First-principles data

Ti2IrIn in I4/mmm by DFT (r2SCAN) (remark: the magnetic order is undecided) -> net moment 0.00 μB per atom